First-principles data

Formula & Symmetry & System & Functional & Integrated spin magnetization in the atom's Voronoi volume [electrons] \\
\hline
diamond cubic Si & Fd-3m & In on Si's site next to interstitial O, charge 0, spin 1/2, about Cs symmetry, nucleus: Si with 4 Si at 2.35 to 2.37 Å, 3.73 Å from the atom with the most spin, mean of 2 alike & DD-PBE0 on HSE06 geometries & 0.032 \\